Computed values

When ordered In<sub>0.375</sub>Ga<sub>0.625</sub>N (P3m1) is calculated with PET-MAD-S 1.6 (machine-learned potential), the V/N is 12.9 Å³ per atom.